Calculations on SrPb2O2Se (space group P2_1/m) with r2SCAN meta-GGA yield a Pb–O nearest-neighbor distance of 2.20 Å, a Sr–O nearest-neighbor distance of 2.49 Å and a Pb–Se nearest-neighbor distance of 2.82 Å.
Calculations on Ba2Rh2Sn2N (barium rhodium tin nitride) (space group C2/m) with r2SCAN meta-GGA yield a Rh–N nearest-neighbor distance of 1.86 Å, a Rh–Sn nearest-neighbor distance of 2.64 Å and a Ba–N nearest-neighbor distance of 2.97 Å.
Calculations on Ag3CrCl8 (silver chromium chloride) (space group C222) with r2SCAN+U+rVV10 yield a Cr–Cl nearest-neighbor distance of 2.35 Å and an Ag–Cl nearest-neighbor distance of 2.46 Å.
Calculations on La2ZnHfO6 (lanthanum zinc hafnium oxide) (space group R-3) with r2SCAN meta-GGA yield a Hf–O nearest-neighbor distance of 2.07 Å, a Zn–O nearest-neighbor distance of 2.10 Å and a La–O nearest-neighbor distance of 2.37 Å.
Calculations on YPd4 (space group I4/m) with r2SCAN meta-GGA yield a closest Pd–Pd contact distance of 2.74 Å and an Y–Pd nearest-neighbor distance of 2.89 Å.
Calculations on CaCo4Sn4Ge2 (space group I-42m) with r2SCAN meta-GGA yield a Co–Ge nearest-neighbor distance of 2.44 Å, a Co–Sn nearest-neighbor distance of 2.48 Å and a Ca–Co nearest-neighbor distance of 2.99 Å.
With r2SCAN meta-GGA, we obtain for CaNiSi2 (calcium nickel silicide) (space group Cmcm) a Ni–Si nearest-neighbor distance of 2.29 Å and a Ca–Si nearest-neighbor distance of 3.04 Å.
Calculations on K2CuPdF6 (potassium copper palladium fluoride) (space group I4/mmm) with r2SCAN meta-GGA yield a Cu–F nearest-neighbor distance of 1.92 Å, a Pd–F nearest-neighbor distance of 2.14 Å and a K–F nearest-neighbor distance of 2.92 Å.
Calculations on C17H12Cl2N2O2Pb (space group P-1) with r2SCAN+rVV10 yield a Pb–O nearest-neighbor distance of 2.47 Å.
Calculations on Au3InSn (space group P21/m) with r2SCAN meta-GGA yield an Au–Sn nearest-neighbor distance of 2.73 Å and an Au–In nearest-neighbor distance of 2.75 Å.
With r2SCAN+rVV10, we obtain for CsSiHTeSe (space group Cm) a Si–H nearest-neighbor distance of 1.49 Å, a Si–Se nearest-neighbor distance of 2.17 Å, a Si–Te nearest-neighbor distance of 2.59 Å and a Cs–H nearest-neighbor distance of 2.99 Å.
With r2SCAN+rVV10, we obtain for C15H12CoN6O3 (space group P-1) an O–H nearest-neighbor distance of 0.98 Å, a C–H nearest-neighbor distance of 1.09 Å, a C–N nearest-neighbor distance of 1.16 Å, a closest C–C contact distance of 1.38 Å, a Co–N nearest-neighbor distance of 2.04 Å and a Co–O nearest-neighbor distance of 2.06 Å.
Calculations on C10H16ClCuN4S2 (space group C2/c) with r2SCAN+rVV10 yield a H–C nearest-neighbor distance of 1.08 Å, a N–C nearest-neighbor distance of 1.35 Å, a C–S nearest-neighbor distance of 1.70 Å, a Cu–S nearest-neighbor distance of 2.19 Å and a Cu–Cl nearest-neighbor distance of 2.25 Å.
Calculations on Sc2Nb2C3 (scandium niobium carbide) (space group C2/m) with r2SCAN meta-GGA yield a Nb–C nearest-neighbor distance of 2.13 Å and a Sc–C nearest-neighbor distance of 2.24 Å.
With r2SCAN meta-GGA, we obtain for TlPHS3 (space group C2/m) a H–S nearest-neighbor distance of 1.64 Å, a P–S nearest-neighbor distance of 1.98 Å and a Tl–S nearest-neighbor distance of 3.28 Å.
Calculations on ZrGeTe3Se (space group Cmc2_1) with r2SCAN+rVV10 yield a Ge–Se nearest-neighbor distance of 2.48 Å, a Ge–Te nearest-neighbor distance of 2.66 Å, a closest Te–Te contact distance of 2.73 Å and a Zr–Se nearest-neighbor distance of 2.78 Å.